Simulation summary

DFT (PBE) predicts that BiNaF2Br2 (P4mm, tetragonal) has an electron effective mass of 0.33 electron masses.

DFT (PBE) gives ZrHf3O8 (I-42m, tetragonal) ((001)-plane biaxial strain: +2%) an electron effective mass of 0.83 electron masses.